First-principles data

monoclinic zirconia (P21/c), complex of an O interstitial and a Cl substitutional on O, charge -2, spin 1/2, on the O site with 3 Zr at a mean 2.09 Å, about C1 symmetry, nucleus: Zr with 7 O at 2.06 to 2.28 Å, 3.15 Å from the atom with the most spin | r2SCAN on HSE06 geometries (remark: hardly checked against measurements for such a metal; much of the isotropic part may be the PAW potential's error; the isotropic part is numerically unsure by about 3 MHz; the orbital term is left out, and may be large; the isotropic part lacks core polarization; in a test radical the isotropic part was over 25% off the all-electron value) | a_iso(⁹¹Zr) 26.9 MHz
ordered Hf0.5Zr0.5O2 (Pc), complex of the O vacancy and a La substitutional on Hf, polar orthorhombic phase, Hf and Zr in alternate (001) planes, charge -2, spin 1/2, on the O site with 2 Hf and 1 Zr at a mean 2.11 Å, about C1 symmetry, nucleus: Zr with 7 O at 2.04 to 2.33 Å, 6.19 Å from the atom with the most spin | r2SCAN on HSE06 geometries (remark: hardly checked against measurements for such a metal; much of the isotropic part may be the PAW potential's error; the isotropic part is numerically unsure by about 3 MHz; the orbital term is left out, and may be large; the isotropic part lacks core polarization; in a test radical the isotropic part was over 25% off the all-electron value) | a_iso(⁹¹Zr) 5.63 MHz